First-principles data

## Si₃GeSn₂ in Imm2, #44, under uniaxial strain of +3% in the [010] direction
GFN1-xTB (tight binding) results
strain energy Es: 5.007 meV/atom
longitudinal stress in uniaxial tension (+) or compression (−): 1.996 GPa

## Ba2ZrTiO6 in P4/mmm, +2% uniaxial strain along [001]
PBE results
strain energy Es: 3.826 meV/atom
longitudinal stress in uniaxial tension (+) or compression (−): 4.320 GPa

## ZnPbO₂ in P4mm, #99, under uniaxial strain of +2% in the [100] direction, other dimensions fixed
optB88-vdW results
strain energy Es: 2.350 meV/atom
longitudinal stress in uniaxial tension (+) or compression (−): 2.301 GPa

## TiAl2 in Cmmm, +1% uniaxial strain along [010]
EAM (force field) results
strain energy Es: 0.568 meV/atom
longitudinal stress in uniaxial tension (+) or compression (−): 1.098 GPa

## B₂AsSb in R3m, #160, under uniaxial strain of +2% in the [0001] direction
MACE-MPA-0+D3(BJ) (machine-learned potential) results
strain energy Es: 3.805 meV/atom
longitudinal stress in uniaxial tension (+) or compression (−): 3.856 GPa

## Ga₃N₂P in P3m1, #156, under biaxial strain of +2.4% in the (0001) plane, other dimensions fixed
PET-OMAD-S (machine-learned potential) results
strain energy Es: 13.68 meV/atom
average in-plane stress (tensile positive): 6.226 GPa

## L12 Ni₃Fe in Pm3̄m, #221, under uniaxial strain of +1% in the [001] direction, other dimensions fixed
MACE-MPA-0 (machine-learned potential) results
strain energy Es: 1.036 meV/atom
longitudinal stress in uniaxial tension (+) or compression (−): 2.939 GPa

## ordered Hf₀.₂₅Zr₀.₇₅O₂ in Amm2, #38, (010) plane strained biaxially by +1.5%
PBEsol results
strain energy Es: 4.034 meV/atom
average in-plane stress (tensile positive): 4.112 GPa

## copper gallium oxide in Cmc2₁, #36, under uniaxial strain of +0.8% in the [001] direction
rev-vdW-DF2 results
strain energy Es: 0.148 meV/atom
longitudinal stress in uniaxial tension (+) or compression (−): 0.552 GPa

## ReO3-type tungsten(VI) oxide, (001) plane strained biaxially by -1.5%
PET-OMat-S (machine-learned potential) results
strain energy Es: 13.35 meV/atom
average in-plane stress (tensile positive): -11.03 GPa

## La₂FeCoSi₂ in P4̄m2, #115, under biaxial strain of -2.25% in the (001) plane, other dimensions fixed
PBEsol results
strain energy Es: 14.94 meV/atom
average in-plane stress (tensile positive): -5.738 GPa

## monoclinic GaAlO3 in C2/m, +0.75% biaxial strain in the (001) plane
PBEsol results
strain energy Es: 1.106 meV/atom

## ordered Sn₀.₀₆₂₅Si₀.₄₃₇₅Ge₀.₅ in Pm, #6, (100) plane strained biaxially by -2%
PET-OMat-S (machine-learned potential) results
strain energy Es: 8.641 meV/atom
average in-plane stress (tensile positive): -3.021 GPa

## ordered W₀.₃₇₅Mo₀.₆₂₅N in Cm, #8, under uniaxial strain of +1% in the [001] direction
PET-OMat-S (machine-learned potential) results
strain energy Es: -0.144 meV/atom
longitudinal stress in uniaxial tension (+) or compression (−): 6.710 GPa

## YSc₂GaN₄ in I4/mmm, #139, (100) plane strained biaxially by -3%
PBEsol results
strain energy Es: 32.05 meV/atom
average in-plane stress (tensile positive): -15.55 GPa

## MgCuO₂ in P6̄m2, #187, under biaxial strain of +2% in the (0001) plane, other dimensions fixed
PBEsol results
remark: doubtful
strain energy Es: 5.984 meV/atom
average in-plane stress (tensile positive): 5.328 GPa